Calculated properties

[AM05] tetragonal BaSrHgGe in P4/nmm: near-Fermi-level density of states (DOS, window half-width ≈ 0.4 eV) = 0.532 states/eV per atom
[rMS-RPBEl] tetragonal AuNi2In2 in I4mm: calculated E_g = 0.00 eV
[r2SCAN meta-GGA] HfAlGe in Cmcm: average volume per atom = 17.7 Å^3/atom
[DFT-LDA] Pt3Pd2Cu in P-3m1, at 9 GPa: calculated E_g = 0.00 eV
[PET-MAD-S 1.6 (machine-learned potential)] orthorhombic W4ReMo3Sn4 in Amm2, biaxially strained by +1.5% in the (100) plane: strain energy per atom = 5.416 meV atom⁻¹, mean in-plane stress σ_∥ (positive = tensile) = 3.023 GPa
[DFT (PBEsol)] monoclinic Al5NAs2Sb2 in Cm, under 1 GPa: average volume per atom = 22.4 Å^3/atom
[r2SCAN meta-GGA] rhombohedral NbPtNi2Al4 in R3m: formation energy per atom = -0.60 eV atom⁻¹
[DFT (PBEsol)] tetragonal MnFe2Pt2Ni5 in P4/mmm, uniaxial strain ε = +0.5% along [100]: lattice constant c = 17.49 Å, theoretical density = 11.89 g/cm3, mean nearest-neighbor separation = 2.505 Å, min. Fe–1NN distance = 2.471 Å, maximum first-shell Fe–neighbour separation r_max = 2.612 Å, average Poisson strain = -0.155 %